1. Na3LiCa4Tl4Sn4 (P-43m): optB88-vdW (remark: doubtful: it includes the strain energy of another functional's geometry) mixing energy relative to NaCaTlSn and LiCaTlSn in the F-43m structure 0.890 meV atom⁻¹